Relaxed structures from a DFT study of a recoiling Se atom in WSe2; 2H polytype, bonded to 3 W, 150-atom cell at 0 K, at r2SCAN+rVV10's lattice, 128° from pointing at a bonded neighbour, on a line that passes 0.2 Å from the W atom 4.9 Å ahead

They can include metastable forms, forms that only their symmetry keeps from distorting, and reference structures, such as a clean host or a free molecule. Many lattices were held, and may come from another functional. Learned potentials proposed many of the starting structures, and made any amorphous part.

A supercell after a recoil (100 Se and 50 W atoms), relaxed in r2SCAN:
150
Lattice="6.6108 5.7251 -13.1797 1.6527 8.5876 13.1797 16.5269 0 0" pbc="T T T"
Se 8.396 6.561 -11.735
Se 11.623 6.628 -11.709
Se 14.907 6.666 -11.72
Se 22.097 6.418 -11.442
W 13.248 7.618 -10.051
W 16.564 7.653 -10.087
W 8.308 4.661 -9.977
W 11.617 4.743 -10.021
W 14.909 4.762 -10.047
W 18.231 4.765 -10.028
W 9.938 7.495 -10.043
W 19.974 7.482 -9.99
W 21.528 4.627 -9.918
Se 13.275 3.807 -8.362
Se 16.554 3.811 -8.383
Se 8.274 6.609 -8.432
Se 11.62 6.654 -8.366
Se 14.926 6.688 -8.408
Se 18.169 6.686 -8.375
Se 6.674 3.743 -8.273
Se 9.987 3.776 -8.325
Se 19.808 3.771 -8.301
Se 21.5 6.618 -8.277
Se 4.989 4.777 -5.13
Se 8.289 4.775 -5.129
Se 11.593 4.773 -5.126
Se 14.897 4.784 -5.131
Se 18.209 4.781 -5.134
Se 9.93 7.645 -5.147
Se 6.635 7.65 -5.136
Se 13.243 7.655 -5.15
Se 16.562 7.66 -5.143
Se 19.866 7.656 -5.136
Se 8.279 10.512 -5.13
Se 11.588 10.513 -5.136
Se 14.904 10.518 -5.129
Se 18.217 10.524 -5.118
Se 21.514 10.521 -5.116
W 3.336 3.824 -3.468
W 6.638 3.825 -3.458
W 9.935 3.823 -3.457
W 16.558 3.835 -3.464
W 4.986 6.69 -3.47
W 8.286 6.69 -3.473
W 11.588 6.701 -3.484
W 14.9 6.712 -3.488
W 18.21 6.696 -3.477
W 6.637 9.551 -3.459
W 9.937 9.552 -3.475
W 13.244 9.557 -3.476
W 16.557 9.561 -3.467
W 19.863 9.556 -3.456
W 13.251 3.848 -3.445
Se 3.338 1.921 -1.791
Se 6.632 1.922 -1.784
Se 9.934 1.934 -1.761
Se 16.577 1.933 -1.785
Se 4.98 4.783 -1.8
Se 8.282 4.79 -1.798
Se 11.57 4.809 -1.817
Se 14.911 4.825 -1.824
Se 18.216 4.792 -1.811
Se 6.636 7.639 -1.801
Se 9.937 7.648 -1.812
Se 19.859 7.64 -1.804
Se 13.241 7.653 -1.819
Se 16.556 7.651 -1.816
Se 8.294 10.497 -1.796
Se 11.591 10.5 -1.805
Se 14.896 10.5 -1.801
Se 18.206 10.498 -1.788
Se 21.516 10.497 -1.784
Se 13.314 1.962 -1.722
W 14.4 2.544 0.96
Se 16.407 3.993 1.094
Se 12.981 4.425 1.112
Se 9.846 3.834 1.438
Se 18.167 6.716 1.408
Se 14.851 6.866 1.362
Se 11.688 0.968 1.466
Se 3.228 3.732 1.488
Se 6.575 3.8 1.468
Se 4.943 6.644 1.474
Se 8.231 6.682 1.512
Se 11.474 6.823 1.481
Se 6.611 9.508 1.534
Se 9.903 9.534 1.539
Se 19.853 9.538 1.481
Se 13.213 9.579 1.49
Se 16.541 9.576 1.463
Se 8.316 12.278 1.543
Se 11.603 12.354 1.514
Se 14.904 12.392 1.478
Se 18.23 12.406 1.481
Se 21.542 12.376 1.523
W 14.8 4.904 2.891
W 4.906 4.728 3.125
W 8.223 4.753 3.145
W 11.467 4.844 3.083
W 18.059 4.806 3.051
W 16.513 7.641 3.093
W 19.814 7.608 3.119
W 13.217 7.665 3.13
W 14.891 10.495 3.149
W 18.196 10.489 3.137
W 6.571 7.594 3.176
W 9.877 7.641 3.202
W 8.266 10.436 3.228
W 11.587 10.468 3.195
W 21.48 10.468 3.181
Se 16.431 3.675 4.409
Se 13.236 3.814 4.597
Se 3.167 3.765 4.723
Se 14.871 6.63 4.738
Se 6.564 3.79 4.799
Se 9.913 3.81 4.782
Se 4.895 6.617 4.806
Se 8.221 6.637 4.841
Se 18.138 6.636 4.755
Se 11.57 6.675 4.817
Se 13.257 9.527 4.834
Se 16.541 9.519 4.794
Se 19.811 9.496 4.811
Se 6.577 9.484 4.862
Se 9.935 9.512 4.886
Se 3.328 7.643 8.06
Se 6.64 7.643 8.062
Se 9.954 7.646 8.078
Se 13.257 7.666 8.1
Se 16.552 7.651 8.077
Se 4.989 10.497 8.058
Se 8.301 10.496 8.071
Se 11.617 10.486 8.092
Se 14.905 10.504 8.111
Se 18.207 10.502 8.066
W 1.681 6.687 9.728
W 4.982 6.688 9.72
W 8.291 6.69 9.728
W 11.601 6.693 9.747
W 14.909 6.695 9.748
W 3.341 9.548 9.727
W 6.64 9.548 9.728
W 9.948 9.548 9.747
W 13.26 9.56 9.788
W 16.574 9.552 9.751
Se 3.337 7.638 11.392
Se 6.633 7.639 11.391
Se 9.938 7.637 11.406
Se 13.255 7.633 11.425
Se 16.571 7.638 11.41

A supercell after a recoil (100 Se and 50 W atoms), relaxed in r2SCAN:
150
Lattice="6.6108 5.7251 -13.1797 1.6527 8.5876 13.1797 16.5269 0 0" pbc="T T T"
Se 8.572 6.511 -11.902
Se 21.205 6.519 -11.895
Se 11.641 6.679 -11.692
Se 14.887 6.687 -11.67
Se 18.134 6.681 -11.687
W 8.301 4.721 -10.023
W 21.472 4.724 -10.021
W 11.588 4.774 -10.022
W 14.886 4.777 -10.007
W 18.184 4.775 -10.019
W 9.996 7.643 -10.018
W 13.244 7.64 -10.004
W 16.525 7.64 -10.001
W 19.774 7.649 -10.013
Se 8.186 6.746 -8.569
Se 21.583 6.747 -8.561
Se 6.622 3.85 -8.363
Se 9.93 3.825 -8.35
Se 13.233 3.823 -8.348
Se 16.538 3.822 -8.347
Se 19.843 3.824 -8.348
Se 11.586 6.682 -8.346
Se 14.884 6.681 -8.336
Se 18.184 6.683 -8.343
Se 4.971 4.775 -5.125
Se 8.274 4.774 -5.126
Se 11.577 4.771 -5.119
Se 14.883 4.777 -5.123
Se 18.191 4.777 -5.125
Se 6.622 7.629 -5.13
Se 9.923 7.629 -5.125
Se 13.232 7.634 -5.117
Se 16.537 7.635 -5.116
Se 19.846 7.633 -5.124
Se 8.271 10.487 -5.128
Se 11.583 10.489 -5.123
Se 14.887 10.494 -5.117
Se 18.188 10.494 -5.118
Se 21.494 10.487 -5.127
W 3.315 3.815 -3.464
W 6.624 3.816 -3.46
W 9.924 3.816 -3.457
W 13.234 3.814 -3.459
W 16.538 3.853 -3.453
W 4.972 6.681 -3.459
W 8.271 6.679 -3.458
W 11.577 6.679 -3.456
W 14.883 6.681 -3.452
W 18.194 6.682 -3.455
W 6.62 9.533 -3.461
W 9.928 9.538 -3.46
W 13.234 9.541 -3.454
W 16.538 9.542 -3.451
W 19.841 9.54 -3.457
Se 3.333 1.911 -1.798
Se 6.625 1.909 -1.792
Se 9.922 1.909 -1.792
Se 13.215 1.909 -1.794
Se 16.538 1.898 -1.831
Se 4.97 4.77 -1.796
Se 8.272 4.772 -1.792
Se 11.576 4.77 -1.793
Se 14.874 4.78 -1.789
Se 18.202 4.781 -1.792
Se 6.621 7.632 -1.79
Se 9.923 7.632 -1.792
Se 13.228 7.635 -1.789
Se 16.539 7.635 -1.786
Se 19.847 7.634 -1.792
Se 8.272 10.492 -1.799
Se 11.579 10.49 -1.792
Se 14.885 10.495 -1.785
Se 18.191 10.494 -1.787
Se 21.496 10.488 -1.795
W 16.543 1.902 0.641
Se 16.532 4.114 1.368
Se 3.339 3.838 1.497
Se 6.631 3.828 1.51
Se 9.917 3.829 1.515
Se 13.205 3.841 1.501
Se 4.977 6.691 1.512
Se 8.273 6.687 1.52
Se 11.569 6.692 1.516
Se 14.861 6.732 1.498
Se 18.211 6.732 1.496
Se 6.622 9.539 1.513
Se 9.926 9.539 1.514
Se 13.231 9.545 1.51
Se 19.846 9.546 1.509
Se 16.538 9.555 1.507
Se 8.274 12.381 1.492
Se 11.615 12.358 1.492
Se 14.895 12.404 1.503
Se 18.185 12.406 1.505
Se 21.463 12.363 1.494
W 4.979 4.781 3.172
W 8.272 4.777 3.183
W 11.568 4.783 3.178
W 14.829 4.835 3.18
W 18.239 4.835 3.177
W 6.62 7.642 3.183
W 9.925 7.642 3.185
W 16.537 7.645 3.165
W 13.227 7.65 3.18
W 19.846 7.65 3.177
W 8.274 10.496 3.175
W 11.585 10.49 3.178
W 14.884 10.502 3.173
W 18.193 10.502 3.173
W 21.491 10.491 3.178
Se 16.537 3.765 4.679
Se 3.308 3.81 4.822
Se 6.62 3.824 4.845
Se 9.924 3.825 4.847
Se 13.237 3.813 4.83
Se 4.969 6.682 4.844
Se 8.272 6.686 4.846
Se 11.576 6.685 4.848
Se 14.883 6.699 4.845
Se 18.192 6.696 4.842
Se 6.625 9.549 4.847
Se 9.923 9.551 4.847
Se 13.236 9.551 4.846
Se 16.539 9.55 4.833
Se 19.84 9.55 4.845
Se 3.323 7.624 8.049
Se 16.529 7.624 8.049
Se 4.978 10.493 8.05
Se 6.626 7.629 8.06
Se 9.927 7.629 8.062
Se 13.227 7.629 8.06
Se 8.279 10.495 8.057
Se 11.575 10.494 8.059
Se 14.875 10.493 8.053
Se 18.188 10.494 8.097
W 1.662 6.677 9.712
W 4.972 6.67 9.721
W 8.276 6.676 9.727
W 11.578 6.676 9.727
W 14.882 6.67 9.72
W 3.352 9.518 9.72
W 6.628 9.541 9.721
W 9.926 9.538 9.724
W 13.226 9.539 9.723
W 16.5 9.517 9.721
Se 3.32 7.612 11.38
Se 6.623 7.63 11.389
Se 9.927 7.632 11.393
Se 13.23 7.629 11.389
Se 16.532 7.611 11.382
